Formula  Case  Functional  Remark  Mean F–cation bond length, F with CN = 4 (cations), inside the film [Å]  Mean Bader charge, F with CN = 4 (cations), inside the film [e]
Pca2_1 Hf₀.₅Zr₀.₅O₂ (101) slab in vacuum (8 cation layers)  P ∥ c, alt. Hf/Zr planes, O swapped for 2 F on both sides, 3× per side per 37 Å²  r2SCAN+rVV10  not checked against measurements; it may have no barrier to the lower form; only metastable  2.38  -0.80